First-principles data

## (001) Ba1 Ir2 Si2 surface in I4/mmm, no. 139
DFT (PBE) results
electron work function: 1.42 eV

## CFI-framework SiO$_{2}$ at 370 K and 1 bar, 10% SF$_{6}$, balance N$_{2}$, regeneration at 0.02 bar
Our DFT code (PBE-D4) results
desorption percentage: 29.9 %

## P1 Pd5 Sb1 in P4/mmm, no. 123
BEEF-vdW results
theoretical density: 9.83 g/cm^3
density of states at the Fermi energy: 0.66 per eV per atom

## 20 µm thick 2H-BAs layer with a doping concentration of 3 × 10¹⁵ cm⁻³
Quantum ESPRESSO (PBE) results
reverse breakdown voltage: 427 V
E$_{crit}$: 0.700 MV/cm
electric field at α$_{n}$ = 10⁴ cm⁻¹: 1.00 MV/cm
drift velocity of electrons at breakdown: 0.917 10⁷ cm/s

## Na9Li19Si7O28 in P1
r2SCAN meta-GGA results
volume: 10.4 Å³/atom

## (001) Bi1 La1 Zr1 surface in P4/nmm, no. 129
DFT (PBE) results
electron work function: 2.19 eV

## F6 In1 Tl1 in R$\bar{3}$, no. 148
DFT (PBEsol) results
magnetic moment per atom: 0.00 μB per atom

## AcGaGe in P3m1
r2SCAN meta-GGA results
volume: 25.9 Å³/atom

## LiVO$_{3}$·H$_{2}$O in P2$_{1}$, no. 4
r2SCAN meta-GGA results
theoretical minimum direct band gap: 3.42 eV

## BaCoRuAs2 in I-4m2, (001) surface, no spin
r²SCAN+rVV10 results
electron work function: 1.91 eV

## (001) Dy1 Fe1 Si1 surface in P4/nmm, no. 129
r2SCAN meta-GGA results
surface energy: 0.84 J m-2

## As2 V1 Zr2 in I4/mmm, no. 139
r²SCAN+rVV10 results
magnetic moment per atom: 0.00 μB per atom

## La1 O5 Si1 Tm1 in C2/c, no. 15
r2SCAN meta-GGA results
formation energy from the elements: -3.66 eV atom⁻¹

## Sc1 Te2 Tl1 in R$\bar{3}$m, no. 166
r²SCAN+rVV10 results
volume: 31.1 Å³/atom

## Rh(111) at −1% strain, 60 °C, 100 Pa
RPBE results
minimum energy change for swapping with a second-layer atom: 0.00 eV
forward barrier of the O + H step: 1.18 eV

## ScRe in P4/nmm, (001) surface
DFT (PBE) results
electron work function: 3.75 eV

## (116) Pt5 Si2 surface in I4/mcm, no. 140
r2SCAN meta-GGA results
surface energy: 1.85 J m-2

## Pr4Mg4H in P4/mmm
r2SCAN meta-GGA results
remark: 4f moments left out; the magnetic order is undecided
largest atom-resolved magnetic moment: 0.09 Bohr magnetons
saturation magnetic polarisation J$_{s}$: 0.01 T
Fermi-level spin polarization magnitude: 12 %
ferromagnetic stabilization energy relative to the lowest competing magnetic order: 3.9 meV per magnetic atom

## Ni4Ga5Sb in P3m1
r2SCAN meta-GGA results
bulk modulus B: 133 GPa

## Ti$_{2}$CH in P3m1, no. 156
r2SCAN meta-GGA results
theoretical density: 4.41 g/cm^3
energy relative to competing phases: 12 meV per atom
crystal binding energy relative to isolated atoms: 5.62 eV atom⁻¹
density of states at the Fermi energy: 0.52 per eV per atom

## Se3 Si1 Tl2 in P$\bar{1}$, no. 2
r²SCAN+rVV10 results
theoretical density: 6.53 g/cm^3
energy relative to competing phases: -7 meV per atom
crystal binding energy relative to isolated atoms: 3.49 eV atom⁻¹
experimental value: density 6.49 g/cm³ (triclinic, X-ray density)

## Ba2SmSbO6 in Fm-3m
PET-OMat corrected by r²SCAN, by classical dynamics results
remark: an upper limit
log₁₀ D*(O) (value or upper bound, 1200 K, 2% O vacancies, MD with a DFT-corrected MLIP): -6.75 cm²/s
log O-ion conductivity (or upper bound) at 1200 K with 2% O vacancies: -1.98 log₁₀ of S/cm

## VOsB4 in P63/mmc
r2SCAN meta-GGA results
theoretical energy band gap: 0.00 eV

## B4 Co4 La1 in P4$_{2}$/n, no. 86, compare: mixture
DFT-LDA results
LDA equilibrium volume: 10.10 Å³/atom
E$_{form}$ calculated within the LDA: -0.521 eV atom⁻¹